MACE-MPA-0+D3(BJ) (machine-learned potential) run on Ba2InSbO6 (P4/mmm) finished: bulk modulus = 119 GPa
PET-MAD-S 1.6 (machine-learned potential) run on monoclinic Ge5C3 (Pm) finished: bulk modulus = 129 GPa